First-principles data

| Formula | Case | Method | Remark | Result |
|---|---|---|---|---|
| otherwise clean InSb(110) surface | reaction C(CH3)3* → H* + CH2C(CH3)2(g) (β-hydride elimination; the group's β H atom goes to the In atom that bore the alkyl) at two bonded surface atoms (In-C(CH3)3 and bare Sb), 1.80 nm² surface cell | r2SCAN+rVV10 | - | change in zero-point energy on reaction to the separated products -0.16 eV |
| a-TiSi2O6 | reaction Si-O + NH3 → Si-NH2 + H-O of one molecule with one Si-O bond, at one 1.64 Å bond chosen for a low-energy saddle point, where the Si under attack has 4 O neighbours and the leaving O has 1 Si and 1 Ti, its other bond lying at 140° to this one | r2SCAN+rVV10 | a learned potential made the glass | change in zero-point energy on reaction (from the free molecule and the empty glass) 0.06 eV |
| Si(100)-(2×1):F with one F per dimer atom | etch step (*Si)2(*SiF)Si• + SF4(g) → (*Si)2(*SiF)SiF + SF3(g) (the dangling bond taking F from SF4), 1.18 nm² surface cell | r2SCAN+rVV10 | a structure isn't fully relaxed | ΔZPE of reaction (isolated reactants to isolated products) -0.04 eV |
| Si0.5Ge0.5(100)-p(2×2) buckled-dimer surface, no adsorbates | etch step (*Ge)2(*SiCl)GeCl → the surface without it + GeCl2(g) (GeCl2 leaving, with its neighbour's Cl; once the site has reacted with 1 Cl2), 1.22 nm² surface cell | r2SCAN+rVV10 | for the first to leave a perfect terrace; one random arrangement of the alloy | zero-point vibrational energy correction to the reaction energy, products at infinite separation -0.10 eV |
| a-Si3N4 (NH2 areal density = 4.3 nm⁻², NH areal density = 4.3 nm⁻²) | etch step (*N)3Si(NH2) + HF(g) + NH3(g) → (*N)3SiF + NH3(g) + NH3(g) (HF replacing NH2, with NH3 as the proton's relay), Si site, reactant r(Si-N) = 1.73, 1.73, 1.79, 1.79 Å, rupture of the 1.73 Å bond, A_cell = 1.16 nm² | r2SCAN+rVV10 | its edge-sharing tetrahedra may be unusually reactive; one patch of a glass that a learned potential made; one site of one small amorphous model; the surface is metastable, as it has a lower form | ΔZPE of reaction (isolated reactants to isolated products) 0.03 eV |
| Ge(111) with a monolayer of H (one on each outermost Ge atom) | etch step (*Ge)SiH2F → *GeF + SiH2(g) (SiH2 leaving), 1.25 nm² surface cell | r2SCAN+rVV10 | other bonds change too | zero-point vibrational energy correction to the reaction energy, products at infinite separation -0.18 eV |
| Ru(10-10) with 1.1×10¹⁴ cm⁻² O adsorbed on the terrace | etch step *Ru + *O → RuO(g) (the Ru is an adatom, and takes O from the terrace), 0.92 nm² surface cell | r2SCAN+rVV10 | its electronic state is in doubt; r2SCAN+rVV10's magnetism here may be an artefact; the open-shell product is less sure | zero-point vibrational energy correction to the reaction energy, final state the separated products -0.06 eV |
| H12Si108 model of a-Si:H with 10% H | reaction Si-Si + HBr → Si-Br + H-Si of one molecule with one Si-Si bond, at one representative 2.35 Å bond, attacked Si coordinated to 4 Si, leaving Si coordinated to 4 Si at 98°, 100° and 102° to that bond | r2SCAN+rVV10 | a learned potential made the glass; some cells of the glass have a lower form; the molecule splits at another bond first | change in zero-point energy on reaction (from the free molecule and the empty glass) 0.07 eV |
| a-MgSiO3 | reaction Mg-O + HCl → Mg-Cl + H-O of one molecule with one Mg-O bond, reaction at one typical 1.92 Å bond, where the attacked Mg has 6 O ligands and the departing O binds 1 Si and 2 Mg at 127° and 128° to that bond | r2SCAN+rVV10 | a learned potential made the glass; other bonds change too; the molecule falls apart with no barrier; includes a lasting rearrangement of the glass | change in zero-point energy on reaction (from the free molecule and the empty glass) 0.15 eV |
| Cl-covered RuAl(110) (1.0 Cl/nm² on the terrace) | etch step *RuCl3 + *Cl → RuCl4(g) (the Ru is an adatom, and takes Cl from the terrace), 1.00 nm² surface cell | r2SCAN+rVV10 | a structure isn't fully relaxed; r2SCAN+rVV10's magnetism here may be an artefact; the open-shell product is less sure | zero-point vibrational energy correction to the reaction energy, final state the separated products -0.05 eV |
| pristine β-Ga2O3(010) | etch step SF4(g) → F (on 2 Ga) + SF3 (on 1 O) (SF4 breaking its S-F bond), 1.37 nm² surface cell | r2SCAN+rVV10 | the surface is metastable, as it has a lower form | ΔE_ZPE for forming the product from the separated reactants 0.03 eV |
| clean (110) face of AlSb | reaction GaCl3(g) → GaCl2* + Cl* (dissociative adsorption; GaCl2 goes to the Sb atom and Cl to the Al atom) at two bonded surface atoms (bare Al and bare Sb), 1.61 nm² surface cell | r2SCAN+rVV10 | other bonds change too | difference in zero-point energy between the product and the separated reactants (product minus reactants) 0.02 eV |
| amorphous HfSiO4 | reaction Hf-O + HBr → Hf-Br + H-O of one molecule with one Hf-O bond, at one 2.02 Å bond picked as typical, with the attacked Hf bonded to 6 O, and the leaving O to 3 Hf at angles of 113° and 147° to the bond | r2SCAN+rVV10 | a learned potential made the glass; other bonds change too; the molecule splits at another bond first; the attacked bond doesn't fully break | change in zero-point energy on reaction (from the free molecule and the empty glass) 0.17 eV |